monoclinic zirconia in P2₁/c, monoclinic, lanthanum incorporated on the zirconium sublattice next to chlorine incorporated on the oxygen sublattice (La(Zr)–Cl(O)), charge -1, spin 1/2, on the O site with 3 Zr at a mean 2.09 Å, about C1 symmetry, nucleus: Zr with 6 O at 2.05 to 2.30 Å and 1 Cl at 2.49 Å, with the most spin
functional: r2SCAN on HSE06 geometries
remark: hardly checked against measurements for such a metal; the orbital term is left out, and may be large; the isotropic part lacks core polarization; in a test radical the isotropic part was over 25% off the all-electron value
axial hyperfine parameter b of ⁹¹Zr (defined by A∥ = a + 2b): 8.21 MHz